Computed values

[r2SCAN] TaN in Fm3̄m, #225, unsupported (100) film with a thickness of 2.2 nm, made, 10-atomic-layer-thick film (remark: this method missed its lab check on elements' work functions): work function = 3.05 eV
[r2SCAN+rVV10] initially bare Nb(110), after adsorbing 1.1 N per nm², 0.92 nm² cell (remark: this method missed its lab check on level shifts): work function = 4.63 eV, work function shift with respect to the unmodified surface = -0.06 eV
[PBEsol on rescaled r2SCAN geometries] TaSi2 in P6222, free-standing 0.37 nm thick (10-10) film, 5 atomic layers, both faces Si-terminated and cut 0.66 Å above the next Si layer (remark: this method missed its lab check on elements' work functions): work function = 4.55 eV
[PBEsol on rescaled r2SCAN geometries] Al3Zr in I4/mmm, free-standing 1.15 nm diameter [100] nanowire, D023 structure, 24 atoms per repeat, as Al18Zr6 (remark: this method missed its lab check on elements' work functions): work function = 3.98 eV
[rev-vdW-DF2] adsorbed CN on Al/Cu-terminated η2-CuAl(001), axes b < c < a, surface cell area 1.23 nm²: work function of the adsorbate-covered surface at 0.8 per nm² = 4.29 eV, layer-averaged Bader charge of the adsorbates at a surface density of 0.8 nm⁻² = -1.06 e, work function of the adsorbate-covered surface at 4.1 per nm² = 4.91 eV, layer-averaged Bader charge of the adsorbates at a surface density of 4.1 nm⁻² = -1.02 e
[r2SCAN] MoP in P6̄m2, #187, unsupported (112̄0) film with a thickness of 0.65 nm, made, slab of 4 atomic layers, ordered O adlayer (5.6 atoms/nm²) on the top surface (remark: this method missed its lab check on elements' work functions; magnetic here, unlike the bulk, perhaps spuriously): WF (avg. of top and bottom faces) = 5.39 eV
[r2SCAN] Pt2Si in I4/mmm, free-standing 1.65 nm thick (101) film, 15 atomic layers, both faces Pt-terminated and cut 0.82 Å above the next Si layer (remark: this method missed its lab check on elements' work functions): work function = 4.99 eV
[rev-vdW-DF2] adlayer of NiCp on Al-terminated NiAl(100), surface cell area 1.49 nm²: work function of the adsorbate-covered surface at 2.7 per nm² = 3.46 eV, layer-averaged Bader charge of the adsorbates at a surface density of 2.7 nm⁻² = -1.39 e, work function of the adsorbate-covered surface at 3.3 per nm² = 3.39 eV, layer-averaged Bader charge of the adsorbates at a surface density of 3.3 nm⁻² = -1.42 e, work function of the adsorbate-covered surface at 4.0 per nm² = 3.66 eV, layer-averaged Bader charge of the adsorbates at a surface density of 4.0 nm⁻² = -1.41 e
[RPBE//r2SCAN+rVV10] initially bare ZrN(100), after adsorbing 2.4 S per nm², 0.84 nm² cell: work function = 4.60 eV, work function shift with respect to the unmodified surface = 2.47 eV
[r2SCAN] TiSi2 in Fddd, free-standing 2.03 nm diameter [100] nanowire, with a the shortest axis and c the longest, 111 atoms per repeat, as Ti37Si74 (remark: this method missed its lab check on elements' work functions): work function = 4.16 eV
[r2SCAN] Ta₂N in P3̄m1, #164, unsupported Ø 0.47 nm nanowire with [21̄1̄0] axial orientation, made, wire stoichiometry Ta₂N₂, 4 atoms in the 1D unit cell (remark: this method missed its lab check on elements' work functions; magnetic here, unlike the bulk, perhaps spuriously; counted from a Fermi level inside its gap): work function = 4.29 eV
[rev-vdW-DF2] atomic chlorine adsorbed as a layer on Rh(100), surface cell area 1.16 nm²: work function of the adsorbate-covered surface at 10.3 per nm² = 5.65 eV, layer-averaged Bader charge of the adsorbates at a surface density of 10.3 nm⁻² = -0.34 e, work function of the adsorbate-covered surface at 13.8 per nm² = 5.70 eV, layer-averaged Bader charge of the adsorbates at a surface density of 13.8 nm⁻² = -0.22 e